First-principles data

MACE-MPA-0 (machine-learned potential) gives SrNiSeO6 (space group P312) an incompressibility of 103 GPa. rVV10 predicts that monoclinic TlCdFCl₂ (space group P2₁/m, no. 11) has an incompressibility of 24 GPa.